Simulation summary

With r2SCAN molecular dynamics, we obtain for one impact of a neutral 4 eV Xe atom on clean Pt(111) (approach at 45° from perpendicular, extrapolated incoming path passing two first-layer Pt atoms at 1.09 and 1.00 Å, target temperature 0 K, depth increasing inward from the highest host atom) (remark: one trajectory, not a mean) a kinetic energy of the slab (at 1.3 fs) of 0.00 eV, a kinetic energy of the slab (at 27.2 fs) of 0.00 eV, a kinetic energy of the slab (at 53.7 fs) of 0.00 eV, a kinetic energy of the slab (at 80.2 fs) of 0.00 eV, a kinetic energy of the slab (at 107.4 fs) of 0.01 eV and a kinetic energy of the slab (at 136.6 fs) of 0.13 eV.